Relaxed structures from a DFT study of the aqueous cleavage of the Ti-O bond of Ti(OH)3-OTi(OH)3 (a cluster model of TiO2) by acid hydrolysis with H3O⁺; 4 further explicit waters, hydrolysis

They can include metastable forms and fragments. Learned potentials proposed many of the starting structures.

The products' complex (17 H, 12 O and 2 Ti atoms, charge +1, singlet), relaxed in B3LYP-D4 in a continuum of water:
31
pbc="F F F"
O 2.177 0.079 -1.395
Ti 2.301 0.758 0.26
O 1.365 2.373 0.264
O 4.043 1.016 0.712
O 1.567 -0.379 1.471
Ti -1.901 0.396 0.872
O -1.309 0.299 -1.063
O -1.309 2.093 0.914
O -3.683 0.574 1.059
O -0.125 2.402 -2.09
O 0.419 -2.736 0.511
O -0.981 -0.159 2.387
O -2.05 -1.723 0.533
O 0.198 -1.688 -1.975
H 1.512 -0.589 -1.702
H 1.752 3.176 0.649
H 4.753 1.127 0.059
H -0.901 1.12 -1.485
H -0.359 2.305 0.73
H -4.263 -0.105 1.445
H -0.71 3.174 -2.137
H -0.844 -0.498 -1.446
H 0.477 2.579 -1.332
H 0.709 -3.565 0.921
H 0.977 -2.017 0.889
H -1.187 -1.033 2.759
H 0.685 -0.233 1.905
H -1.175 -2.204 0.558
H -2.501 -2.009 -0.278
H 0.062 -2.217 -2.775
H 0.3 -2.313 -1.219

The products' complex (17 H, 12 O and 2 Ti atoms, charge +1, singlet), relaxed in B3LYP-D4 in a continuum of water:
31
pbc="F F F"
O 1.22 -0.294 -1.405
Ti 2.379 0.777 0.021
O 0.613 1.929 0.053
O 3.808 -0.209 -0.533
O 1.73 -0.25 1.418
Ti -2.381 -0.453 0.15
O 2.615 2.073 -1.792
O -3.848 0.178 -0.273
O -1.525 0.983 1.103
O -3.147 -1.332 2.03
O -1.34 -0.412 -1.454
O -0.537 -1.705 1.091
O -2.821 -2.592 -0.4
O 3.249 2.092 0.95
H 0.2 -0.33 -1.422
H 0.364 2.383 -0.767
H 4.175 -0.256 -1.429
H 2.526 1.609 -2.641
H -0.241 1.542 0.465
H -2.079 1.734 1.362
H -2.445 -1.582 2.653
H 3.455 2.558 -1.839
H 1.733 0.101 2.323
H -1.727 -0.063 -2.27
H -3.775 -0.786 2.53
H -0.301 -2.485 0.568
H 0.303 -1.189 1.195
H -2.913 -2.735 -1.355
H -3.621 -2.967 0.002
H 1.55 -1.166 -1.667
H 2.78 2.849 1.336

The reactants' complex (17 H, 12 O and 2 Ti atoms, charge +1, singlet), relaxed in B3LYP-D4 in a continuum of water:
31
pbc="F F F"
O -2.186 0.391 3.206
Ti -1.191 -0.368 1.837
O -0.533 -1.802 2.791
O -2.541 -1.242 0.888
O -0.005 -0.552 0.289
Ti 1.078 0.205 -0.821
O 2.232 0.941 0.461
O 2.531 -1.417 -0.986
O 2.426 0.956 -2.459
O 0.015 1.698 -1.231
O 0.252 -0.953 -2.419
O -1.654 1.549 0.826
O -2.24 -1.532 -1.813
O 0.554 0.801 2.597
H -2.625 1.254 3.19
H 3.076 0.331 -2.821
H -3.456 -1.205 1.209
H 2.935 1.566 0.23
H 2.201 -2.255 -1.351
H 2.015 1.387 -3.225
H 3.012 -1.641 -0.172
H 0.39 2.516 -1.59
H -0.709 -1.202 -2.239
H 0.129 -1.67 3.487
H 0.296 -0.587 -3.316
H -1.632 2.348 1.373
H -1.076 1.74 0.034
H -2.514 -2.435 -2.035
H -2.368 -1.453 -0.832
H 1.249 0.968 1.908
H 0.341 1.664 2.985

The reactants' complex (17 H, 12 O and 2 Ti atoms, charge +1, singlet), relaxed in B3LYP-D4 in a continuum of water:
31
pbc="F F F"
O -0.381 0.294 3.173
Ti -0.814 0.03 1.415
O -1.05 -1.81 1.316
O -1.912 0.163 -0.424
O 0.788 0.12 0.622
Ti 1.831 0.886 -0.687
O 3.598 1.273 -0.364
O 2.514 -1.207 -0.936
O 1.342 0.71 -2.48
O 1.129 2.587 -0.422
O -2.894 0.258 2.105
O -1.008 2.194 1.116
O -0.763 -1.11 -2.409
O 0.444 -2.891 -0.653
H -0.983 0.189 3.926
H -1.811 -2.262 1.713
H -1.502 -0.337 -1.204
H 4.271 0.574 -0.344
H 2.97 -1.41 -1.768
H 1.017 1.496 -2.948
H 1.791 -1.885 -0.837
H 1.328 3.377 -0.948
H -3.07 0.877 2.832
H -0.994 2.715 1.935
H -3.565 0.437 1.425
H -0.003 -0.499 -2.555
H -0.246 2.519 0.558
H -2.089 1.064 -0.737
H -0.366 -1.873 -1.934
H -0.112 -2.623 0.125
H 0.541 -3.854 -0.611

The reactants' complex (17 H, 12 O and 2 Ti atoms, charge +1, singlet), relaxed in B3LYP-D4 in a continuum of water:
31
pbc="F F F"
O -3.383 -0.503 1.375
Ti -1.24 -0.715 0.729
O -0.903 0.578 2.426
O -1.171 -2.165 1.868
O 0.411 -0.594 0.156
Ti 1.503 0.158 -1.232
O 2.599 1.043 -0.008
O 2.547 -1.792 -0.891
O -1.925 -1.434 -0.869
O 0.354 1.601 -1.621
O 0.19 -1.157 -2.463
O -1.732 1.241 -0.072
O 2.564 0.196 -2.732
O 1.114 2.202 1.966
H -3.529 -0.397 2.329
H -0.694 -1.301 -2.027
H -3.882 0.215 0.954
H 3.371 1.54 -0.321
H 2.441 -2.148 0.006
H -2.868 -1.588 -1.024
H 3.5 -1.807 -1.076
H 0.124 1.775 -2.547
H -0.741 0.093 3.25
H -0.118 1.198 2.299
H 0.013 -0.851 -3.365
H -1.822 1.966 0.567
H -0.991 1.504 -0.7
H -1.955 -2.507 2.325
H 2.832 -0.53 -3.316
H 1.71 1.801 1.282
H 1.679 2.377 2.733
